## Sr3SnOSe4 in Pca21, compare: mixture
BEEF-vdW against the same mixture relaxed again results
energy in BEEF-vdW above the mixture of its competing phases: -4 meV per atom